According to DFT-r2SCAN, tetragonal Ni₂CuZn in P4/mmm has a nickel 3d density of states at the Fermi energy per eV per nickel atom of 0.28, a copper 3d density of states at the Fermi energy per eV per copper atom of 0.13 and a zinc 3d density of states at the Fermi energy per eV per zinc atom of 0.008. According to DFT-r2SCAN, tetragonal Sr₂Sn₃ in P4/mbm has a strontium 4d density of states at the Fermi energy per eV per strontium atom of 0.28, a tin 5s density of states at the Fermi energy per eV per tin atom of 0.096 and a tin 5p density of states at the Fermi energy per eV per tin atom of 0.48. According to DFT-r2SCAN, tetragonal Hf₆MoAl in I4/mmm has a hafnium 5d density of states at the Fermi energy per eV per hafnium atom of 0.72, a molybdenum 4d density of states at the Fermi energy per eV per molybdenum atom of 0.44 and an aluminum 3p density of states at the Fermi energy per eV per aluminum atom of 0.37. At the DFT-r2SCAN level, hexagonal Tb₅Zr₃Ni₁₆As₁₂ in P6̄2m shows a terbium 5d density of states at the Fermi energy per eV per terbium atom of 0.30, a zirconium 4d density of states at the Fermi energy per eV per zirconium atom of 0.68, a nickel 3d density of states at the Fermi energy per eV per nickel atom of 0.64, an arsenic 4s density of states at the Fermi energy per eV per arsenic atom of 0.013 and an arsenic 4p density of states at the Fermi energy per eV per arsenic atom of 0.27. According to r2SCAN+U, monoclinic K₄LiPu₃O₈ in C2/m has a plutonium 6d density of states at the Fermi energy per eV per plutonium atom of 0.033, a plutonium 5f density of states at the Fermi energy per eV per plutonium atom of 1.03 and an oxygen 2p density of states at the Fermi energy per eV per oxygen atom of 0.016. At the DFT-r2SCAN level, tetragonal Ti₄PtBi₂ in I4/mcm shows a titanium 3d density of states at the Fermi energy per eV per titanium atom of 0.79, a platinum 5d density of states at the Fermi energy per eV per platinum atom of 0.23, a bismuth 6s density of states at the Fermi energy per eV per bismuth atom of 0.006 and a bismuth 6p density of states at the Fermi energy per eV per bismuth atom of 0.088. According to DFT-r2SCAN, orthorhombic LaGe₂ in Cmmm has a lanthanum 5d density of states at the Fermi energy per eV per lanthanum atom of 0.63, a lanthanum 4f density of states at the Fermi energy per eV per lanthanum atom of 0.14, a germanium 4s density of states at the Fermi energy per eV per germanium atom of 0.075 and a germanium 4p density of states at the Fermi energy per eV per germanium atom of 0.30. At the DFT-r2SCAN level, Y6MgRh2 in Immm shows an yttrium 4d density of states at the Fermi energy per eV per yttrium atom of 1.11 and a rhodium 4d density of states at the Fermi energy per eV per rhodium atom of 0.25. At the DFT-r2SCAN level, SrAuGe in Pmmm shows a strontium 4d density of states at the Fermi energy per eV per strontium atom of 0.40, a gold 5d density of states at the Fermi energy per eV per gold atom of 0.083, a germanium 4s density of states at the Fermi energy per eV per germanium atom of 0.036 and a germanium 4p density of states at the Fermi energy per eV per germanium atom of 0.58. At the DFT-r2SCAN level, orthorhombic LaFe₂Al₅ in Immm shows a lanthanum 5d density of states at the Fermi energy per eV per lanthanum atom of 0.35, a lanthanum 4f density of states at the Fermi energy per eV per lanthanum atom of 0.070, an iron 3d density of states at the Fermi energy per eV per iron atom of 0.83 and an aluminum 3p density of states at the Fermi energy per eV per aluminum atom of 0.19. According to DFT-r2SCAN, monoclinic RuPdAs₆ in C2/m has a ruthenium 4d density of states at the Fermi energy per eV per ruthenium atom of 0.026, a palladium 4d density of states at the Fermi energy per eV per palladium atom of 0.036, an arsenic 4s density of states at the Fermi energy per eV per arsenic atom of 0.005 and an arsenic 4p density of states at the Fermi energy per eV per arsenic atom of 0.017. According to DFT-r2SCAN, orthorhombic NbW₂Si₆ in C222 has a niobium 4d density of states at the Fermi energy per eV per niobium atom of 0.49, a tungsten 5d density of states at the Fermi energy per eV per tungsten atom of 0.50 and a silicon 3p density of states at the Fermi energy per eV per silicon atom of 0.042. At the DFT-r2SCAN level, cubic Sr₂Ca₆Au in Fm3̄m shows a strontium 4d density of states at the Fermi energy per eV per strontium atom of 0.92, a calcium 3d density of states at the Fermi energy per eV per calcium atom of 0.55 and a gold 5d density of states at the Fermi energy per eV per gold atom of 0.015. According to DFT-r2SCAN, rhombohedral Y₂InN in R3̄m has an yttrium 4d density of states at the Fermi energy per eV per yttrium atom of 0.76, an indium 5s density of states at the Fermi energy per eV per indium atom of 0.034, an indium 5p density of states at the Fermi energy per eV per indium atom of 0.39 and a nitrogen 2p density of states at the Fermi energy per eV per nitrogen atom of 0.051. According to DFT-r2SCAN, Sc2ZrZn2 in Cmcm has a scandium 3d density of states at the Fermi energy per eV per scandium atom of 1.05, a zirconium 4d density of states at the Fermi energy per eV per zirconium atom of 1.30 and a zinc 3d density of states at the Fermi energy per eV per zinc atom of 0.021. At the r2SCAN+rVV10 level, BaSrNi in C2/m shows a barium 5d density of states at the Fermi energy per eV per barium atom of 0.77, a strontium 4d density of states at the Fermi energy per eV per strontium atom of 0.42 and a nickel 3d density of states at the Fermi energy per eV per nickel atom of 0.38.